Crystal; Symmetry; Case; Method; Remark; Result
amorphous oxide with a metal composition of In:Ga:Zn = 3:1:1; -; "O atom (neighbours Ga at 1.88 Å (which has 4 O), In at 2.10 Å (4 O), In at 2.12 Å (5 O); 2.56 Å from the defect) at an O vacancy (charge +2; the missing O was bonded to 3 In; nearest metals In at 2.6 Å, In at 2.6 Å, In at 2.7 Å, In at 3.1 Å and In at 3.5 Å)"; r²SCAN with half a core hole; "such values missed their lab check; a learned potential made the glass"; "ΔE_onset (O K-edge XAS, relative to the same atom without the defect) -0.21 eV; E_centroid(with defect) − E_centroid(without defect) for the same atom's O K-edge absorption -0.26 eV"
rutile titanium dioxide; -; titanium-site vanadium; r²SCAN with HSE06 band edges; "less sure for a partly filled d or f shell; the host's gap is unsure; this method missed its lab check"; "donor level (0/+) above E_v 1.92 eV; donor ionization energy (0/+) 1.46 eV; acceptor ionization energy (−/0) 2.32 eV; acceptor level (−/0) below E_c 1.06 eV; double acceptor level (2−/−) above E_v 2.87 eV; double acceptor level (2−/−) below E_c 0.51 eV"
amorphous In2O3 (a-In2O3); -; "O atom (bonded to 4 In; to 3 In without the defect; 3.79 Å from the defect) at interstitial H (charge -1; as a hydroxyl; nearest metals In at 2.6 Å, In at 2.7 Å, In at 2.8 Å, In at 2.9 Å and In at 2.9 Å)"; HSE06 on r²SCAN geometries; "such values missed their lab check; a learned potential made the glass; it may ionize in a larger cell; metals trap two of the electrons, and in HSE06 such forms are almost never as stable as charge +1; includes a lasting rearrangement of the glass"; NQCC C_Q for ¹⁷O -1.50 MHz
transfer of one hydrogen atom from adsorbed CHCHCHCC to the Mo/N-terminated β-Mo2N(001) surface to leave adsorbed CCHCHCC; -; -; RPBE//rev-vdW-DF2; -; activation barrier relative to the adsorbed reactant 0.96 eV
Ir(111), with a quarter layer of O in fcc hollows (2×2); -; "surface Ir atom (bonded to 9 Ir, and to Cl of the adsorbate; 1.2 Å below the adsorbate-free surface's top heavy atom; one of 2 alike) beside reacted SiHCl3 (split into Cl2Si (on Ir and O), H (on O) and Cl (on Ir)), coverage 0.98 per nm²"; RPBE ΔSCF on r²SCAN+rVV10 geometries; "its lab check passed, but had no case like this; other products may be lower"; "Fermi-referenced Ir 4f7/2 XPS binding energy calibrated to a single measured peak 60.51 eV; Ir 4f7/2 CLS relative to the substrate component -0.29 eV"
Mo(110) with adsorbed H2; -; -; rev-vdW-DF2; this method missed its lab check; adsorption energy E_ads (negative = bound) -0.40 eV
breaking of the Si-O bond in a cluster model of SiO2, Si(OH)3-OSiH3, on reaction with F⁻ in the aqueous phase; -; 6 further explicit waters, etchant at 1 mol/L, associative path; ωB97M-V/SMD//B3LYP-D4; "this method missed its lab check; the change with temperature is unreliable"; "free energy of activation ΔG_act (80 °C, max. rise from reactants or any prior minimum) 68.7 kJ/mol; log10 of the Eyring rate constant per bond (s⁻¹) at 80 °C and 1 M etchant 2.7"
dissociation of aqueous [Fe(C2H3O2)(H2O)5]²⁺ into [Fe(C2H3O2)(OH)(H2O)4]⁺ and H⁺; -; ligand, in any protonation state: acetate; PBE0-D3(BJ)/SMD//B3LYP-D4 with 12 explicit outer waters; "the same calculation in ωB97M-V/SMD missed its lab check; the method's mean absolute error on like measurements is 2.2 log units"; pKa value at 25 °C 1.4
β-Si3N4(0001) with 6.0 NH2 and 6.0 NH per nm²; -; "Hf atom (in BCl2H5HfN3; bonded to 3 N, and to 4 N of the surface) of the adsorbed product of the step Hf-N-H* + BCl3 → Hf-N-BCl2* + HCl (earlier: HfCl4 binds at N-H and loses Cl as HCl, then NH3 replaces the grafted group's Cl with NH2, releasing HCl (three times)), coverage 0.67 per nm²"; HSE06 ΔSCF on r²SCAN+rVV10 geometries; "not checked against measurements; the product may have lower forms; less sure for a transition metal in a compound"; ΔBE(Hf 4f7/2) vs. gas-phase HfCl4 (reference Hf bonded to 4 Cl) -4.89 eV
Si-O bond-breaking reaction between the SiON model cluster Si(NH2)2(OH)-OSiH3 and water in aqueous solution; -; 3 further explicit waters, in pure water, associative path; LC-ωPBE-D3(BJ)/SMD//B3LYP-D4; this method missed its lab check; "ΔG(separated reactants → adduct IM3) at 25 °C -28.7 kJ/mol; TS4 Gibbs energy ΔG referenced to the separate reactants at 25 °C (Si–O bond rupture) 30.4 kJ/mol; ΔG of the product complex vs. separated reactants (25 °C) -21.1 kJ/mol"
monoclinic hafnia; P21/c; P_O, charge 0, spin 1/2, on the O site with 3 Hf at a mean 2.08 Å, about C1 symmetry; r²SCAN on HSE06 geometries; this charge is never the stable one; "spin population summed over all Hf atoms 0.09 electrons; spin population summed over all O atoms 0.30 electrons; spin population summed over all P atoms 0.61 electrons"
amorphous gallium-zinc oxide (1:1 Ga:Zn); -; "O atom (bonded to 2 Ga and 1 Zn; 3.49 Å from the defect) at interstitial H (charge -1; as a hydroxyl; nearest metals Zn at 2.3 Å, Ga at 2.3 Å, Ga at 2.5 Å, Ga at 3.2 Å and Zn at 3.3 Å)"; r²SCAN; "not checked against measurements; a learned potential made the glass; it may ionize in a larger cell; metals trap two of the electrons, and in HSE06 such forms are almost never as stable as charge +1; includes a lasting rearrangement of the glass; without the cell's charged background, about 0.2 eV higher per unit of positive charge; with the core hole its sign may differ"; "initial-state O 1s binding energy relative to the average for oxygen in the defect-free film -0.55 eV; initial-state ΔBE(O 1s) vs. the same atom without the defect -0.05 eV"